{"formula": "monoclinic digallium trisulfide", "case": "Sb_Ga center (site 1 of 2), site fraction 1/24", "xc": "DFT-r2SCAN", "lattice parameter along the a axis [Å]": 11.31, "lattice parameter b [Å]": 6.530, "lattice constant c [Å]": 7.095, "average bond length at the dopant site (4 nearest neighbors) [Å]": 2.669, "ΔV/V (per-atom volumes) [%]": 1.788}
{"formula": "YCu2Ga2", "sg": "P4/nmm", "xc": "DFT-r2SCAN", "lattice parameter along the a axis [Å]": 4.072, "lattice constant c [Å]": 10.13}
{"formula": "CaTl₂Br₄", "sg": "P-1", "xc": "DFT-PBEsol", "lattice parameter along the a axis [Å]": 4.208, "lattice parameter b [Å]": 7.294, "lattice constant c [Å]": 8.606}
{"formula": "Sc₄CS₃", "sg": "I4/mmm", "xc": "DFT-r2SCAN", "lattice parameter along the a axis [Å]": 5.093, "lattice constant c [Å]": 10.25, "density [g/cm^3]": 3.598, "average nearest-neighbor distance ⟨d_NN⟩ [Å]": 2.429, "mean nearest-neighbour (NN) distance of sulfur for a coordination number of 6 [Å]": 2.599}
{"formula": "ordered Ge₀.₆₂₅Si₀.₃₇₅", "sg": "Pm", "xc": "DFT-r2SCAN", "lattice parameter along the a axis [Å]": 6.488, "lattice parameter b [Å]": 3.926, "lattice constant c [Å]": 6.798}
{"formula": "LuCo₃", "sg": "C2/m", "xc": "DFT-PBEsol", "lattice parameter along the a axis [Å]": 8.384, "lattice parameter b [Å]": 4.840, "lattice constant c [Å]": 8.394}
{"formula": "MgHfFe₄", "sg": "F-43m", "case": "Sc_Hf center, site fraction 1/4", "xc": "DFT-r2SCAN", "lattice parameter along the a axis [Å]": 7.000, "average bond length at the dopant site (16 nearest neighbors) [Å]": 2.945, "ΔV/V (per-atom volumes) [%]": 0.842}
{"formula": "Pd₃In", "sg": "Pm-3m", "case": "Nb_In center, site fraction 1/8", "xc": "DFT-PBEsol", "lattice parameter along the a axis [Å]": 3.962, "average bond length at the dopant site (12 nearest neighbors) [Å]": 2.755, "ΔV/V (per-atom volumes) [%]": -0.601}
{"formula": "ordered Ga₀.₇₅Al₀.₂₅As₀.₅Sb₀.₅", "sg": "C2", "xc": "DFT-r2SCAN", "lattice parameter along the a axis [Å]": 13.16, "lattice parameter b [Å]": 5.917, "lattice constant c [Å]": 5.915}
{"formula": "Ta2Nb4As3P3", "sg": "P1", "case": "Hf substituting for Nb (site 3 of 4), 1 in 16", "xc": "DFT-r2SCAN", "lattice parameter along the a axis [Å]": 3.392, "lattice parameter b [Å]": 3.396, "lattice constant c [Å]": 17.63, "average bond length at the dopant site (6 nearest neighbors) [Å]": 2.638, "ΔV/V (per-atom volumes) [%]": 0.472}
{"formula": "MgGaAlS₃Se", "sg": "Cm", "xc": "DFT-r2SCAN", "lattice parameter along the a axis [Å]": 10.48, "lattice parameter b [Å]": 7.791, "lattice constant c [Å]": 7.854, "density [g/cm^3]": 3.068, "average nearest-neighbor distance ⟨d_NN⟩ [Å]": 2.294, "angle between the a and c axes of the conventional cell [deg]": 90.78}
{"formula": "Cu2Sb-type MnAlGe", "sg": "P4/nmm", "case": "Hg substituting for Al, 1 in 8", "xc": "DFT-r2SCAN", "lattice parameter along the a axis [Å]": 3.883, "lattice constant c [Å]": 6.027, "average bond length at the dopant site (9 nearest neighbors) [Å]": 2.769, "ΔV/V (per-atom volumes) [%]": 2.102}
{"formula": "KTlSe₂", "sg": "I4/mcm", "xc": "DFT-HSE06", "lattice parameter along the a axis [Å]": 8.204, "lattice constant c [Å]": 7.135, "density [g/cm^3]": 5.551, "average nearest-neighbor distance ⟨d_NN⟩ [Å]": 2.891, "mean nearest-neighbour (NN) distance of potassium for a coordination number of 10 [Å]": 3.531}
{"formula": "platinum sesquisulfide (Pt₂S₃)", "sg": "C2/m", "case": "P_S center (site 3 of 3), site fraction 1/18", "xc": "r2SCAN+D3(BJ)", "lattice parameter along the a axis [Å]": 6.190, "lattice parameter b [Å]": 3.572, "lattice constant c [Å]": 16.27, "average bond length at the dopant site (3 nearest neighbors) [Å]": 2.241, "ΔV/V (per-atom volumes) [%]": -0.063}
{"formula": "Ac₃O₄I", "sg": "P4/mmm", "case": "Te_I center, site fraction 1/4", "xc": "DFT-r2SCAN", "lattice parameter along the a axis [Å]": 4.261, "lattice constant c [Å]": 10.17, "average bond length at the dopant site (20 nearest neighbors) [Å]": 4.062, "ΔV/V (per-atom volumes) [%]": -0.583}
{"formula": "ε-Fe₅Al₈", "case": "Au_Fe center (12-fold site), site fraction 1/10", "xc": "DFT-r2SCAN", "lattice parameter along the a axis [Å]": 8.861, "average bond length at the dopant site (12 nearest neighbors) [Å]": 2.719, "ΔV/V (per-atom volumes) [%]": 2.919}